Computed values

V3Ge [P4/mmm]; r2SCAN; mean Bader charge on vanadium atoms 0.43 e; mean Bader charge on germanium atoms -1.29 e
CH7NO [Pbca]; r2SCAN+rVV10; mean Bader charge on carbon atoms 0.50 e; mean Bader charge on hydrogen atoms 0.28 e; mean Bader charge on oxygen atoms -1.22 e; mean Bader charge on nitrogen atoms -1.20 e
LaMn4Ge6 [Cm]; r2SCAN; mean Bader charge on lanthanum atoms 1.53 e; mean Bader charge on manganese atoms 0.39 e; mean Bader charge on germanium atoms -0.52 e
YNbGa [P4/nmm]; r2SCAN; mean Bader charge on yttrium atoms 1.58 e; mean Bader charge on niobium atoms 0.17 e; mean Bader charge on gallium atoms -1.75 e